Compound  Symmetry  System  Theory  Remark  Result
amorphous In-Ga-O with In:Ga = 1:5  -  O atom (of a hydroxyl; neighbours Ga at 1.89 Å (which has 4 O), Ga at 2.03 Å (6 O); H at 0.974 Å; 0.97 Å from the defect) at interstitial H (charge +1; as a hydroxyl; nearest metals Ga at 2.3 Å, Ga at 2.5 Å, Ga at 2.5 Å, Ga at 2.7 Å and Ga at 3.2 Å), broadened by 1 eV, energy scale aligned to the experimental peak of ZnO  r²SCAN with a full core hole  such values missed their lab check; a learned potential made the glass  oxygen K-edge XAS onset (0.25 Mb cross-section threshold) 534.21 eV; center of gravity of the O K-edge absorption from 528 to 548 eV 539.56 eV; energy of the 1st of 3 peaks in the oxygen K-edge X-ray absorption spectrum 536.0 eV; energy position of oxygen K-edge XANES peak 2 of 3 540.5 eV; energy of the 3rd of 3 peaks in the O K-edge XAS spectrum 543.7 eV
SiO2/Si0.75Ge0.25(001) system with the in-plane lattice parameter fixed to that of Si  -  O atom (bonded to 2 Si at 1.62 to 1.71 Å with an angle of 167°; 3.8 Å from the defect's centre; 0.1 Å into the amorphous SiO2 from the interface) at a Si vacancy (charge -1; spin moment 1 μB; 3.4 Å into the Si0.75Ge0.25 from the interface) in a stack  HSE06 ΔSCF  atoms' shifts narrowly missed their lab check; one small model of the interface; the alloy is an ordered stand-in; the mean of any spin-split line; atoms move off their sites; a bond of the stack has broken; the defect has rebonded away from its first site  O 1s core-electron binding energy shift (ΔCEBE), zeroed at the interior average of the amorphous SiO2 film without the defect -1.84 eV
monoclinic HfO2  P21/c  interstitial Mg, charge +2, no free-carrier scattering, 1e20 defects/cm³, 300 K, relaxation-time approximation  PBEsol (partly with r²SCAN force constants) + T-matrix and Boltzmann transport  the same calculation in r2SCAN missed its lab check on dopants that give free carriers; the defect's scattering is probably a little low; the host's anharmonic force constants fit less well than usual  50% accumulation frequency of the lattice thermal conductivity 2.0 THz; phonon mean free path Λ corresponding to a normalized cumulative thermal conductivity of 50% 42 nm
4H-SiC  P63mc  C on Si's site next to interstitial C, in its lowest form at each charge  HSE06  the spin is unsure; not checked against measurements  P_min (q = 0), lowest principal value of the elastic dipole tensor Pij (P > 0 for expansion) -11.5 eV; intermediate eigenvalue of the elastic dipole tensor in charge state 0 (positive for lattice expansion) -5.0 eV; largest eigenvalue of the defect force-dipole tensor at charge 0 (positive when the defect expands the lattice) 21.3 eV
cubic TiSrO3  -  substitutional Rh impurity at the Sr site  r²SCAN with HSE06 band edges  -  zero-phonon line (ZPL) for electron capture at q = +2 2.36 eV; relaxation energy for electron capture in charge state +2 0.68 eV; mean phonon energy Eph for capture of an electron by the +2 charge state 71 meV; Huang–Rhys factor S (lower bound, electron capture, q = +2) 9.6; configuration-coordinate crossing-point barrier for electron capture by the +2 charge state 1.04 eV; 300 K emission peak width (FWHM) for capture of a CBM electron by the +2 charge state 0.55 eV
bare silicon (100) with p(2×2) dimer buckling  -  one impact of a neutral 25 eV N atom, incidence: normal, impact parameters: 1.79 Å (first-layer Si) and 0.84 Å (Si, 1.4 Å deep), slab temperature: 0 K, depth origin: topmost host atom, positive downward  r²SCAN molecular dynamics  one trajectory, not a mean  increase in potential energy at t = 20.1 fs 6.65 eV; increase in potential energy at t = 20.7 fs 6.18 eV; increase in potential energy at t = 37.9 fs 3.73 eV; increase in potential energy at t = 80 fs 13.47 eV; increase in potential energy at t = 183.1 fs 13.92 eV; increase in potential energy at t = 318.1 fs 11.00 eV
reaction ScCp2Cl* → Sc(cyclo[CCHCHCHCH])CpCl* + H* on Al/Sc-terminated Al3Sc(111) precovered with 2.5 (Cp) per nm²  -  cell cross-section 2.03 nm^2  rev-vdW-DF2  the surface itself rearranges  TS C···H distance (bond cleavage) 1.36 Å; modulus of the imaginary harmonic frequency of the transition structure on a rigid slab 782 1/cm; net Bader charge of the adsorbate at the transition state -0.94 e; zero-point energy contribution to the forward activation barrier -0.18 eV
aqueous half-reaction [VOF(OH)(H2O)3] + e⁻ ⇌ [VF(OH)3(H2O)2]⁻  -  -  r²SCAN-D4/SMD//B3LYP-D4 with 12 explicit outer waters  the method's mean absolute error on like measurements is 0.30 V; a structure keeps a stray imaginary mode  standard-state reduction potential referenced to SHE -0.39 V
reduced-density amorphous InGaZnO4 (ρ = 4.75 g cm⁻³)  -  Ga atom (with a share of the trapped electrons; neighbours O at 1.85, 1.97, 2.06 and 2.27 Å; nearest metal Zn at 2.74 Å; 1.43 Å from the defect) at an O vacancy (charge 0; the missing O was bonded to 2 In and 1 Ga; nearest metals Ga at 1.4 Å, In at 2.0 Å, In at 2.0 Å, Ga at 3.1 Å and Zn at 3.1 Å)  r2SCAN  not checked against measurements; a learned potential made the glass; with the core hole its sign may differ  initial-state contribution to the Ga 1s binding energy shift from the average over Ga atoms in the defect-free film 0.03 eV; defect-induced initial-state shift in the Ga 1s binding energy of the same atom 0.06 eV
NaCl  #225  under [110] uniaxial tensile stress  HSE06 on r²SCAN geometries  past the first instability in r2SCAN; on a coarse k-mesh that may miss the band edges  band gap at the r2SCAN maximum stress 5.21 eV
Ir(111) with a quarter monolayer of O adsorbed at fcc hollows in a (2×2) pattern  -  N atom (bonded to 2 H and C, and to Ir of the surface; donating 2 H bonds to O) of intact adsorbed tBuNH2, at a coverage of 0.98/nm²  RPBE ΔSCF on r²SCAN+rVV10 geometries  not checked against measurements  core-level N 1s binding-energy shift (relative to N bonded to 2 H and C in gaseous tBuNH2, after adding the adsorbate-free surface's work function) 0.32 eV
protolytic elimination of HCl from GeCl4 + HN(CH3)2 to form GeCl3N(CH3)2 in the gas phase  -  -  PBE0-D3(BJ)//ωB97X-D3(BJ)  -  enthalpy of reaction at 298 K 31.1 kJ/mol
C-on-S substitutional defect in unsupported monolayer 2H-MoS2 subjected to 2% equibiaxial compression  -  -  rev-vdW-DF2  such values missed their lab check  charge-state transition level (0/-) referenced to the VBM 1.21 eV; charge-state transition level (0/-) under the CBM 0.60 eV; position of the 0/-1 defect transition level relative to E_vac -4.86 eV; charge-state transition level (-/2-) referenced to the VBM 2.39 eV; charge-state transition level (-/2-) under the CBM -0.58 eV; position of the -1/-2 defect transition level relative to E_vac -3.67 eV
As at the bcc Mo Σ17 (530)[001] symmetric tilt grain boundary  -  Γ = 1/0.87 atoms/nm²  r2SCAN  not checked against measurements  surface segregation energy from a substitutional site in bulk Mo, solute at its most stable site on either fracture surface (negative if bound) -3.47 eV
substitutional W on Al sites at the Σ3 (111)[1-10] STGB in CsCl-structured RuAl  -  1.62 solutes per nm² of boundary  PBEsol + Landauer transport  the same calculation in r2SCAN missed its lab check on pure metals' clean boundaries; the solute hardly binds there; the solute's site lies off the boundary plane; may not be converged  solute-induced increase in specific grain boundary resistance -0.11 fΩ m²; ASR (area-specific resistance) 1.39 fΩ m²; electron reflection coefficient R (mean) 65.8 %; specific Landauer conductance (per unit area) 0.4733 ×10¹⁵ S/m²
low-cristobalite SiO2(101) (single-silanol coverage: 4.9 nm⁻²)  -  band of the C-C stretch of CH bonded to two C and Hf (the lower in wavenumber of 2 such; one mode per cell) at the reacting site before the step O-Hf(C5H5)(NMe2)(OH)* + H2O → O-Hf(C5H5)(OH)2* + HNMe2 (earlier: HfCp(NMe2)3 binds at O-H and loses NMe2 as HNMe2, then H2O replaces the grafted group's NMe2 with OH, releasing HNMe2), supercell cross-section 1.6 nm²  PBEsol  -  d_avg of the bonds involved in the stretching mode 1.419 Å
amorphous Ga-Zn-O with Ga:Zn = 5:1  -  Ga atom (bonded to 4 O; 3.95 Å from the defect) at an O vacancy holding one H (charge +1; as H on metal; the missing O was bonded to 3 Ga; nearest metals Ga at 1.8 Å, Ga at 1.8 Å, Ga at 2.0 Å, Zn at 2.9 Å and Ga at 3.0 Å)  HSE06 on r²SCAN geometries  such values missed their lab check; a learned potential made the glass  C_Q(⁷¹Ga) 15.9 MHz
α-Al2O3  -  substitutional Se impurity at the O site, BTE-RTA, T = 300 K, n_def = 1 × 10^20 cm^-3, charge q = +4, Se relaxed into a vacancy–Se_i-like complex, phonon–electron scattering omitted  HSE06 (partly with r²SCAN force constants) + T-matrix and Boltzmann transport  the same calculation in r2SCAN missed its lab check on dopants that give free carriers; the defect's scattering is probably a little low  50% accumulation frequency of the lattice thermal conductivity 3.5 THz; phonon mean free path Λ corresponding to a normalized cumulative thermal conductivity of 50% 54 nm
amorphous In-Ga-Zn oxide (In:Ga:Zn = 10:1:1)  -  O atom (neighbours In at 2.07 Å (which has 5 O), In at 2.08 Å (5 O), In at 2.17 Å (6 O); 2.62 Å from the defect) at an O vacancy (charge 0; the missing O was bonded to 3 In and 1 Zn; nearest metals In at 2.1 Å, In at 2.1 Å, Zn at 2.6 Å, In at 2.9 Å and Zn at 3.7 Å), 1 eV broadening, energy scale calibrated to ZnO's measured peak  r²SCAN with a full core hole  not checked against measurements; a learned potential made the glass  O K-edge absorption cross section at the 1st of 2 peaks 1.05 Mb; cross section at the 2nd of 2 maxima in the O K-edge NEXAFS 0.78 Mb
S_Ni in NiSi(010) (Ni/Si-terminated, site depth 1.6 Å)  -  shortest axis b, longest axis c  RPBE on rescaled rev-vdW-DF2 geometries  the same calculation in rev-vdW-DF2 missed its lab check on pure metals; metastable, as the impurity lies over 1 eV lower away from the site  energy of substituting sulfur from gaseous H2S less H2 for nickel, with the removed atom going to ferromagnetic solid nickel 2.97 eV; E_seg (vs. equivalent site 5.0 Å deep, negative when this site is preferred) -0.65 eV
bare Pt(111)  -  Cl atom (bonded to 3 Pt of the surface) of the adsorbed product of the step SiCl4 → SiCl3* + Cl*, coverage 0.94 per nm²  r²SCAN ΔSCF on r²SCAN+rVV10 geometries  its lab check passed, but had no case like this; the program warned about the relaxation's electronic state; the product may have lower forms  binding energy of the Cl 2p3/2 photoemission line (zero at the Fermi level, calibrated using one measured line) 198.42 eV
wurtzite GaN  P63mc  F on N's site next to Li on Ga's site, charge 0, Cs symmetry, atom: the defect's Li, with 3 N and 1 F as neighbours  r2SCAN  -  Einstein frequency along the stiffest axis (all other atoms fixed) 531 1/cm; second-highest vibrational wavenumber from the single-atom partial Hessian (all other atoms frozen) 514 1/cm; Einstein-oscillator wavenumber ν̃_E for one atom vibrating along its axis of smallest force constant in an otherwise rigid lattice 350 1/cm
Ti3SiC2  #194  vacancy-mediated migration of Na, substitutional on the Si site, paired with V_Si  optB86b-vdW on r²SCAN geometries  not checked against measurements; activation energies built on it missed their lab check  activation energy for migration within the (001) plane 0.88 eV; maximum saddle-point energy of the dopant-moving jumps, with the lowest dopant–vacancy pair as zero 0.70 eV
a shorted capacitor of wurtzite Al0.67Sc0.33N (0001) between Ti-ended TiN(111) electrodes  -  8 cation planes thick, ordered alloy with zigzag chains of the rarer cation, rock-salt TiN strained to fit the film, abrupt single-domain model, polarized from bottom to top, with one added H atom in the layer of cation plane 3 from the bottom, one per 55 Å², neutral cell, planes counted from the interface that the polarization points away from  r²SCAN+rVV10  not checked against measurements; the electrode is strained by up to 5.6%  ΔE_band relative to EF at cation plane no. 7 (defective − defect-free) -0.19 eV; ΔE_band relative to EF at cation plane no. 8 (defective − defect-free) -0.09 eV
breakup of surface-bound CH3OH into adsorbed CH3 and OH fragments on the (0001) face of ruthenium already carrying 2.9 PF3 per square nanometer  -  cell cross-section 1.02 nm^2  harmonic transition-state theory on rev-vdW-DF2  this method missed its lab check on clean surfaces' barriers; the program warned about an electronic state  decadic logarithm of the forward rate coefficient in s⁻¹ at 200 °C -3.2; decadic logarithm of the forward rate coefficient in s⁻¹ at 300 °C -0.3; decadic logarithm of the forward rate coefficient in s⁻¹ at 400 °C 1.8; base-10 logarithm of the per-site reverse rate constant in s⁻¹ at 300 °C and unit coverages -8.0; log₁₀ of the reaction probability per gas-surface collision at 300 °C, without blocking by the layer -8.9
Si0.5Ge0.5(100)-(2×1) slab with every dimer atom bonded to a single F  -  etch step (*Si)SiF3 + F2(g) → *SiF + SiF4(g) (F2 breaking the last Si-Si back bond; once the site has reacted with 2 F2), starting bonds around one Si of the site, in Å: r(Si–F) = 1.56, 1.59 and 1.60, r(Si–Si) = 2.34, lateral cell area 1.22 nm²  r²SCAN+rVV10  one random arrangement of the alloy  ZPVE correction to the adsorption energy before reaction 0.03 eV
beta-Si3N4  -  B–Ge defect pair (B_Si–Ge_Si), lowest-energy configuration for each charge state  HSE06  not checked against measurements  minimum eigenvalue of the elastic dipole tensor P(q = -1), electron chemical potential at the VBM (positive for a defect that expands the host) -5.7 eV; P2 (principal elastic dipole components ordered P1 ≤ P2 ≤ P3, positive = expansive), q = -1, EF = E_VBM -4.6 eV; largest elastic dipole eigenvalue at charge -1, Fermi energy at the valence-band maximum (positive if the lattice expands) -4.4 eV
transition state for the gas-phase protolysis reaction NbCl3I2 + HI → NbCl2I3 + HCl  -  on the singlet surface  ωB97X-D3(BJ)  -  interatomic distance R(H-Cl) of the incipient bond 1.64 Å; forming-bond H-Cl Mayer BO 0.34
Ti substituting for Ga, with H added, near the a-HfO2/a-InGaZnO4 interface  -  2.9 Å deep in a-InGaZnO4, measured from interface 1  HSE06  one site in one model; not checked against measurements  binding energy versus interstitial H 5.8 Å into amorphous InGaZnO4, positive if bound, p-type limit with EF at the a-InGaZnO4 VBM -0.50 eV; Eb(H) referenced to H interstitial 5.8 Å inside a-InGaZnO4, bound > 0, EF = midgap of a-InGaZnO4 -0.50 eV; binding energy relative to interstitial H 5.8 Å into amorphous InGaZnO4, bound positive, Fermi level at the amorphous InGaZnO4 conduction band edge -0.50 eV
diamond-cubic Ge  Fd-3m  Al on Ge's site next to N on Ge's site, at the measured lattice, charge -1, spin 1/2, about Cs symmetry, nucleus: Ge with 4 Ge at 2.45 Å, 6.22 Å from the atom with the most spin  DD-PBE0 on HSE06 geometries  this charge is never the stable one  N↑ − N↓ in the atom's Voronoi cell 0.019 electrons
reaction of Pt(acac)2 with SiH2Cl2 in the gas phase to give PtH(acac) and SiHCl2OC(CH3)(CHC(CH3)(O))  -  acac: acetylacetonate  PBE0-D3(BJ)//ωB97X-D3(BJ)  not checked against measurements  enthalpy of reaction at 298 K 91.1 kJ/mol
gas-phase dissociative ionization e⁻ + AsH(NEt2)2 → As(NEt2)2 + H⁺ + 2 e⁻  -  -  B2GP-PLYP-D3(BJ)//ωB97X-D3(BJ)  not checked against measurements  reaction threshold energy from thermochemistry at 0 K 16.32 eV